Simulation summary

- gallium aluminum arsenide Ga₂AlAs₃ (I-4m2): the study of doping limits (r²SCAN+rVV10, against HSE06's band edges) n-type doping limit below the conduction-band bottom -0.09 eV, p-type doping limit above the valence-band top -0.57 eV, higher doping limit -0.09 eV
- YInO3 (P63cm): the study of doping limits (r²SCAN, against HSE06's band edges) n-type doping limit below the conduction-band bottom -0.87 eV, p-type doping limit above the valence-band top 0.94 eV
- Ag2ZnSnTe4 (I-4): the study of doping limits (r²SCAN, against HSE06's band edges) n-type doping limit below the conduction-band bottom 0.145 eV, p-type doping limit above the valence-band top -0.10 eV
- CuAu-I ordered InGaAs2 (P-4m2): the study of doping limits (r²SCAN+rVV10, against HSE06's band edges) n-type doping limit below the conduction-band bottom -0.78 eV, p-type doping limit above the valence-band top -0.66 eV